Computed values

* TlSe-type In₀.₅Ga₀.₅Te: DFT (r2SCAN) average volume per atom 31 Å³ per atom
* tetragonal CaPtN in #123: r2SCAN+rVV10 average volume per atom 16 Å³ per atom
* tetragonal Th₂SnON in #119: DFT (LDA) average volume per atom 21 Å³ per atom
* ThOsGe2 in Cmcm: DFT (r2SCAN) average volume per atom 20 Å³ per atom
* rhombohedral Ca₂Sn₂GeTe₅ in #166: DFT (r2SCAN) average volume per atom 31 Å³ per atom
* tetragonal Mg₃In in #139: DFT (r2SCAN) average volume per atom 22 Å³ per atom
* monoclinic RbTl₂BS₃ in #11: r2SCAN+rVV10 average volume per atom 26 Å³ per atom
* SbBrF2 in Pmn21: r2SCAN+rVV10 average volume per atom 23 Å³ per atom
* trigonal Ca₃MgGe₅O₁₄ in #150: DFT (r2SCAN) average volume per atom 12 Å³ per atom
* rhombohedral Bi₂PoTe₂ in #166: rev-vdW-DF2 average volume per atom 36 Å³ per atom
* cubic Os₂VGa in #225: r2SCAN+rVV10 average volume per atom 14 Å³ per atom
* AlB2-type ScZn₂: DFT (r2SCAN) average volume per atom 17 Å³ per atom